First-principles data

Within DFT (LDA), a (11-20)-oriented surface of ordered AlP₀.₅As₀.₅ in P3m1 (slab thickness = 5.9 Å) is found to have a calculated minimum vertical band gap of 1.355 eV. CrGeTe₃ in R-3 was studied in r²SCAN+D3(BJ), where its ΔHf equals -0.32 eV/atom. The neutral H interstitial in O₃W in Pm-3m (supercell of 32 atoms, under tungsten-rich conditions) was studied in DFT-r2SCAN (remark: doubtful: it includes the strain energy of another functional's geometry), where its defect formation enthalpy ΔHf equals 2.32 eV. In the lab, PbS2Ta (P63/mmc) shows a = 3.32 Å (hexagonal). Within DFT-PBE, PbS₂Ta in P6₃/mmc is found to have a length of lattice vector a of 3.380 Å, a lattice parameter c of 18.05 Å, a volumetric mass density of 8.415 g/cc, a ⟨dNN⟩ of 2.608 Å and a minimum nearest-neighbour distance of 2.488 Å. ScCu2InO4 in P-3m1 was studied in MACE-MPA-0 (machine-learned potential), where its K0 equals 123 GPa. Within DFT-PBEsol, the neutral O vacancy (next to 1 Ta and 1 Ti) in Ba₂O₆TaTi in P4/mmm (30-site supercell) is found to have an electronic DOS in a window of about ±0.4 eV centered on the Fermi energy of 0.292 states/eV per atom. Measurements on O5Ta2 (phase not stated) find an electron affinity of 3.2 eV. A (010)-oriented surface of O₅Ta₂ in Cmmm (slab thickness = 6.6 Å) was studied in PBE+rVV10L, where its CBM depth below vacuum equals 3.71 eV. A neutral S vacancy (next to 1 Mg and 3 Sc) in Sc4MgZnS8 in F-43m (28-atom cell, from the pure elements) was studied in DFT (LDA) (remark: doubtful: it includes the strain energy of another functional's geometry), where its defect formation enthalpy ΔHf equals 4.27 eV. NiPd in C2/m was studied in MACE-MPA-0 (machine-learned potential), where its K0 equals 168 GPa. Within PET-OMat-S (machine-learned potential), Cu substituting for Ni (site 2 of 3) in BFeNi in Amm2 (substitution level 1/8) is found to have a ΔE_sub of 0.66 eV. Within optB88-vdW, RbMg2AsS in I-4m2 is found to have a V/N of 31.2 Å³/atom. Within DFT-r2SCAN, SeSn₃Te₂ in C2/m is found to have a ΔHf of -0.30 eV/atom.